A neutral W monovacancy in NbWS2Se2 (space group P3m1) (24-atom cell) was studied in optB88-vdW, where its density of states within about 0.4 eV of the Fermi level equals 0.671 states/eV per atom. Within rev-vdW-DF2, ordered W0.5Mo1.5PtAg (space group Pm) is found to have a density of states within about 0.4 eV of the Fermi level of 0.804 states/eV per atom. RhCo (space group R-3m) was studied in r2SCAN+rVV10, where its density of states within about 0.4 eV of the Fermi level equals 1.016 states/eV per atom, its spin polarisation near the Fermi level equals -56.90 % and its largest spin moment on one atom equals 2.189 μB. Within PBEsol, Ta at the Ti position in ordered Hf0.75Ti0.25C (space group Pmmm) (1 in 4) is found to have a density of states within about 0.4 eV of the Fermi level of 0.162 states/eV per atom. Ti at the Zr position in Hf2ZrCN2 (space group I4/mmm) (1 in 5) was studied in PBE, where its density of states within about 0.4 eV of the Fermi level equals 0.233 states/eV per atom. Within r²SCAN, PdNi3Ge2Si2 (space group Pm) is found to have a density of states within about 0.4 eV of the Fermi level of 0.289 states/eV per atom. Fe substituting for Mo in Mo (space group Im-3m) (12.5% Fe) was studied in PBE, where its density of states within about 0.4 eV of the Fermi level equals 0.772 states/eV per atom, its spin polarisation near the Fermi level equals 8.36 %, its net spin moment of the cell equals 2.042 μB and its largest spin moment on one atom equals 2.152 μB. Within r²SCAN, SrAu2Ge2 (space group Fmmm) is found to have a density of states within about 0.4 eV of the Fermi level of 0.323 states/eV per atom. Within revTPSS, Mo6MnFeAl4 (space group I4mm) is found to have a density of states within about 0.4 eV of the Fermi level of 0.694 states/eV per atom, a spin polarisation near the Fermi level of 1.53 % and a largest spin moment on one atom of 1.254 μB. Ga substituting for Sn (site 3 of 4) in Sn2GeSi (space group P3m1) (1 in 16) was studied in PBEsol, where its density of states within about 0.4 eV of the Fermi level equals 0.131 states/eV per atom. Ti2VPt (space group Fm-3m) was studied in LDA, where its density of states within about 0.4 eV of the Fermi level equals 1.033 states/eV per atom and its largest spin moment on one atom equals 0.000 μB. Within PBEsol, a neutral C monovacancy (site 1 of 4) in TaSi3C4 (space group P3m1) (32-atom cell) is found to have a density of states within about 0.4 eV of the Fermi level of 0.211 states/eV per atom. Within LDA, Zn at the Co position in Fe3Co (space group R-3m) (12.5% Zn) is found to have a density of states within about 0.4 eV of the Fermi level of 1.079 states/eV per atom, a spin polarisation near the Fermi level of -3.64 %, a net spin moment of the cell of 63.28 μB and a largest spin moment on one atom of 2.177 μB. P at the N position in HfWN2 (space group P-6m2) (1 in 18) was studied in PBE, where its density of states within about 0.4 eV of the Fermi level equals 0.353 states/eV per atom. Within PBEsol, anti-ThCr2Si2-type La2BiO2 (remark: doubtful) is found to have a density of states within about 0.4 eV of the Fermi level of 0.159 states/eV per atom. Within r²SCAN, Ag substituting for Mg in hcp Mg (space group P63/mmc) (6.25% Ag) is found to have a density of states within about 0.4 eV of the Fermi level of 0.350 states/eV per atom. Within LDA, Ga2NAs (space group R3m) is found to have a density of states within about 0.4 eV of the Fermi level of 0.136 states/eV per atom. Within r²SCAN, Al substituting for Ga in A15 Nb3Ga (space group Pm-3n) (12.5% Al) is found to have a density of states within about 0.4 eV of the Fermi level of 1.185 states/eV per atom. VNiSi (space group F-43m) was studied in PBEsol (remark: doubtful), where its density of states within about 0.4 eV of the Fermi level equals 0.998 states/eV per atom and its spin polarisation near the Fermi level equals 63.92 %. Sc at the Ta position in ordered Ta0.5Nb0.5S1.5Se0.5 (space group P3m1) (1 in 4) was studied in LDA, where its density of states within about 0.4 eV of the Fermi level equals 0.603 states/eV per atom. Within r²SCAN, TaV2B6 (space group R-3m) is found to have a density of states within about 0.4 eV of the Fermi level of 0.403 states/eV per atom, a shear modulus (Hill average) of 235.8 GPa, a Young's modulus (Hill average) of 560.0 GPa, a highest zone-centre vibration of the computed cell of 917.8 cm⁻¹, an energy of mixing from VB2 and TaB2 in the P6/mmm structure of 19.20 meV/atom and a Poisson's ratio (Hill average) of 0.187. Within AM05, Cl substituting for C in VNbCN (space group R3m) (1 in 7) is found to have a density of states within about 0.4 eV of the Fermi level of 0.576 states/eV per atom. Within r²SCAN, AlB2-type MoB2 is found to have a density of states within about 0.4 eV of the Fermi level of 0.482 states/eV per atom. Within PBE, Al at the Si position (site 2 of 4) in ordered Si0.5Sn0.5 (space group P3m1) (25% Al) is found to have a density of states within about 0.4 eV of the Fermi level of 0.212 states/eV per atom.